Calculated properties

Crystal; Space group; System; Theory; Remark; m_e* [m_0]
ordered Mg₀.₅Hg₀.₅S; No. 26; -; r2SCAN; -; 0.20
sodium copper aluminum oxide (NaCuAl₂O₄); No. 166; 1 + 1 superlattice; r2SCAN; -; 0.61
Ba₄Te₃O; No. 221; -; PBEsol; -; 0.36
BiSc3Se6; Pm; -; HSE06+D3(BJ); -; 0.69
Ga₂InP₂As; No. 8; -; PBEsol; -; 0.06
ordered RbCuTe₀.₅Se₀.₅; No. 38; -; TASK; -; 0.43
FrGaO2; I-42d; -; r2SCAN; -; 0.28
silver cadmium gallium telluride (AgCd₂GaTe₄); No. 121; -; LDA; doubtful: the gap is so narrow that the bands may be inverted; 0.03